{"compound": "adsorbed RuCl2(CO)3 on the mixed Ru/Si-terminated (110) surface of CsCl-type RuSi with a precoverage of 10.3 H atoms per nm²", "system": "simulation cell of 0.97 nm² in the surface plane", "method": "rev-vdW-DF2", "minimum adsorbate–surface Ru–Si distance [Å]": 2.46, "shortest adsorbate-surface Ru-Ru bond length [Å]": 2.88, "minimum adsorbate–surface C–Ru distance [Å]": 2.15, "minimum adsorbate–surface Cl–Ru distance [Å]": 2.56, "longest Ru–C bond in the adsorbed species [Å]": 2.00, "longest C–O bond in the adsorbed species [Å]": 1.18}